[DFT-r2SCAN] rhombohedral AgAl6Ba2Pd (R-3m): reflectivity (450 nm) = 56 %, reflectivity (550 nm) = 56 %, reflectivity (633 nm) = 55 %, reflectivity (650 nm) = 55 %
[DFT-r2SCAN] orthorhombic GaLa2Pt2 (Cmmm): reflectivity (450 nm) = 43 %, reflectivity (550 nm) = 44 %, reflectivity (633 nm) = 53 %, reflectivity (650 nm) = 54 %